Calculated properties

Task: estimate the PBEsol+U result for V3SnO8 (space group P1, #1) (remark: signs depend on the cell's orientation).
Answer: piezoelectric stress coefficient (e21) -0.21 C/m², piezoelectric stress coefficient (e22) -0.12 C/m², piezoelectric stress coefficient (e23) -0.21 C/m², piezoelectric stress coefficient (e24) -0.16 C/m², piezoelectric stress coefficient (e25) -0.03 C/m² and piezoelectric stress coefficient (e26) 0.31 C/m²

Q: What does r2SCAN+rVV10 and r2SCAN give for LaKGeSe4 (space group P2_1, #4) (remark: signs depend on the cell's orientation)?
A: The piezoelectric stress coefficient (e14) is 0.01 C/m², the piezoelectric stress coefficient (e16) is -0.01 C/m², the piezoelectric stress coefficient (e21) is 0.14 C/m², the piezoelectric stress coefficient (e22) is 0.57 C/m², the piezoelectric stress coefficient (e23) is -0.08 C/m² and the piezoelectric stress coefficient (e25) is 0.00 C/m².

Q: What does DFT (r2SCAN) give for BeCN2 (space group I-4m2) (remark: signs depend on the cell's orientation)?
A: The piezoelectric stress coefficient (e15) is -0.06 C/m² and the piezoelectric stress coefficient (e31) is 0.45 C/m².

Q: What does r2SCAN+rVV10 and r2SCAN give for cadmium indium selenide (space group I-42m, #121) (remark: signs depend on the cell's orientation)?
A: The piezoelectric stress coefficient (e14) is -0.24 C/m² and the piezoelectric stress coefficient (e36) is -0.27 C/m².

Task: estimate the DFT (r2SCAN) result for Cd5B3O9F (space group Cm, #8) (remark: signs depend on the cell's orientation).
Answer: piezoelectric stress coefficient (e11) 0.33 C/m², piezoelectric stress coefficient (e12) 0.61 C/m², piezoelectric stress coefficient (e13) 0.04 C/m², piezoelectric stress coefficient (e15) 0.03 C/m², piezoelectric stress coefficient (e24) 0.27 C/m² and piezoelectric stress coefficient (e26) 0.78 C/m²

Q: What does r2SCAN+rVV10 and r2SCAN give for In2Ag2TeS3 (space group C2, #5) (remark: signs depend on the cell's orientation)?
A: The piezoelectric stress coefficient (e34) is 0.25 C/m² and the piezoelectric stress coefficient (e36) is 0.17 C/m².

Q: What does DFT (r2SCAN) give for CdMgO2 (space group R3m, #160) (remark: signs depend on the cell's orientation)?
A: The piezoelectric stress coefficient (e15) is 0.51 C/m², the piezoelectric stress coefficient (e22) is 0.64 C/m², the piezoelectric stress coefficient (e31) is 0.41 C/m² and the piezoelectric stress coefficient (e33) is -0.74 C/m².

Task: estimate the r2SCAN+rVV10 and r2SCAN result for KBiP2Se6 (space group P21) (remark: signs depend on the cell's orientation).
Answer: piezoelectric stress coefficient (e34) -0.11 C/m² and piezoelectric stress coefficient (e36) -0.14 C/m²

Q: What does r2SCAN+rVV10 and r2SCAN give for Bi2MgCaSr (space group Cmc2_1, #36) (remark: signs depend on the cell's orientation)?
A: The piezoelectric stress coefficient (e15) is 0.08 C/m², the piezoelectric stress coefficient (e24) is 0.18 C/m², the piezoelectric stress coefficient (e31) is -0.13 C/m², the piezoelectric stress coefficient (e32) is 0.48 C/m² and the piezoelectric stress coefficient (e33) is -0.35 C/m².

Task: estimate the DFT (r2SCAN) result for rubidium iodate (space group R3m, #160) (remark: signs depend on the cell's orientation).
Answer: piezoelectric stress coefficient (e15) -0.68 C/m², piezoelectric stress coefficient (e22) 0.21 C/m², piezoelectric stress coefficient (e31) -0.48 C/m² and piezoelectric stress coefficient (e33) -0.95 C/m²

Task: estimate the r2SCAN+U and HSE06 result for SnMn2MgO6 (space group R3, #146) (remark: signs depend on the cell's orientation).
Answer: piezoelectric stress coefficient (e11) 0.47 C/m², piezoelectric stress coefficient (e14) -0.22 C/m², piezoelectric stress coefficient (e15) 0.21 C/m², piezoelectric stress coefficient (e22) -0.01 C/m², piezoelectric stress coefficient (e31) 0.16 C/m² and piezoelectric stress coefficient (e33) 0.42 C/m²

Task: estimate the DFT (r2SCAN) result for K3O3N (space group I4cm, #108) (remark: signs depend on the cell's orientation).
Answer: piezoelectric stress coefficient (e15) 0.03 C/m², piezoelectric stress coefficient (e31) -0.12 C/m² and piezoelectric stress coefficient (e33) 0.24 C/m²

Q: What does r2SCAN and HSE06 give for Gd3La5O12 (space group P1, #1) (remark: signs depend on the cell's orientation)?
A: The piezoelectric stress coefficient (e31) is -0.03 C/m², the piezoelectric stress coefficient (e32) is -0.04 C/m², the piezoelectric stress coefficient (e33) is -0.06 C/m², the piezoelectric stress coefficient (e34) is -0.01 C/m², the piezoelectric stress coefficient (e35) is -0.01 C/m² and the piezoelectric stress coefficient (e36) is -0.01 C/m².

Q: What does DFT (r2SCAN) give for α-BiSeO3Cl (remark: signs depend on the cell's orientation)?
A: The piezoelectric stress coefficient (e14) is 0.27 C/m², the piezoelectric stress coefficient (e25) is 0.24 C/m² and the piezoelectric stress coefficient (e36) is 0.29 C/m².

Q: What does DFT (r2SCAN) give for GaNi2Ti2Sb (space group I-42d, #122) (remark: signs depend on the cell's orientation)?
A: The piezoelectric stress coefficient (e14) is 0.39 C/m² and the piezoelectric stress coefficient (e36) is 0.45 C/m².

Q: What does DFT (r2SCAN) give for Cu3TaTeSe2S (space group Cm) (remark: signs depend on the cell's orientation)?
A: The piezoelectric stress coefficient (e31) is -0.09 C/m², the piezoelectric stress coefficient (e32) is 0.15 C/m², the piezoelectric stress coefficient (e33) is 0.04 C/m² and the piezoelectric stress coefficient (e35) is 0.02 C/m².